Computed values

crystal & space group & case & theory & remark & result \\
\hline
TaGe & Fm-3m & - & optB86b-vdW & doubtful & ⟨v$_{F}$⟩ 5.927 10⁵ m/s \\
Ag & Fm-3m & - & TPSS & - & ⟨v$_{F}$⟩ 14.42 10⁵ m/s \\
Fe$_{2}$OS & R3m & - & DFT (PBEsol) & - & ⟨v$_{F}$⟩ 1.432 10⁵ m/s; maximum spin magnetic moment on a single atom 3.029 Bohr magnetons \\
InGaNAs & P3m1 & - & WC & doubtful & ⟨v$_{F}$⟩ 3.518 10⁵ m/s \\
Ru$_{2}$GeSi & P4/mmm & pressure: 8 GPa & BLYP & - & ⟨v$_{F}$⟩ 7.781 10⁵ m/s \\
In$_{2}$TeS & P4/mmm & - & DFT (PBE) & doubtful & ⟨v$_{F}$⟩ 6.991 10⁵ m/s \\
TiCd & P4/nmm & on the lattice of TiAg & DFT (PBE) & doubtful & ⟨v$_{F}$⟩ 3.025 10⁵ m/s \\
Mn$_{2}$SeTe & R3m & - & PBE+D2 & not the ground state & ⟨v$_{F}$⟩ 1.668 10⁵ m/s; maximum spin magnetic moment on a single atom 4.297 Bohr magnetons \\
TiMoN$_{2}$ & P$\bar{3}$m1 & - & DFT-LDA & - & ⟨v$_{F}$⟩ 3.545 10⁵ m/s \\
Eu$_{2}$HgBi & Fm$\bar{3}$m & - & DFT (PBEsol) & - & ⟨v$_{F}$⟩ 3.438 10⁵ m/s; maximum spin magnetic moment on a single atom 6.877 Bohr magnetons \\
dhcp gold & - & - & DFT (PBE) & doubtful & ⟨v$_{F}$⟩ 13.10 10⁵ m/s \\
PtAl$_{3}$ & P4/mmm & same cell size and shape as CuAl$_{3}$ & DFT (PBE) & doubtful & ⟨v$_{F}$⟩ 7.976 10⁵ m/s \\
aluminum & - & - & RPBE & doubtful & ⟨v$_{F}$⟩ 14.34 10⁵ m/s \\
sodium chromite & R$\bar{3}$m & - & DFT (PBEsol) & - & ⟨v$_{F}$⟩ 1.367 10⁵ m/s; maximum spin magnetic moment on a single atom 2.854 Bohr magnetons \\
In$_{2}$SbBi & P4mm & pressure: 1.5 GPa & PBE+D3(BJ) & doubtful & ⟨v$_{F}$⟩ 6.706 10⁵ m/s \\
L12 TiPt3 & Pm-3m & - & r2SCAN meta-GGA & - & ⟨v$_{F}$⟩ 3.017 10⁵ m/s \\